First-principles data

Q: What does transition-state theory on rev-vdW-DF2//r²SCAN+rVV10 (no better than guessing on published processes) give for the initial uptake of tricarbonyl(2,3-dimethylbutadiene)ruthenium after the inhibitor bis(dimethylamino)dimethylsilane (100 Pa; a full layer wherever it stays) on clean (0001) surface of ruthenium in comparison with amorphous SiO2 bearing 4.1 OH per square nanometer (precursor at 10 Pa) (remark: this method missed its lab check on sticking probabilities; first steps on ideal surfaces, not a film's selectivity; one patch of a glass that a learned potential made; the slab has a lower form; this approach missed its lab check on selectivity; uptake on Ru(0001) may be too high; uptake on SiO2 may be too high)?
A: The lg of the substrate-to-substrate uptake rate ratio, Ru(0001) divided by SiO2, T = 150 °C is 3.9 and the lg of the substrate-to-substrate uptake rate ratio, Ru(0001) divided by SiO2, T = 250 °C is 3.2.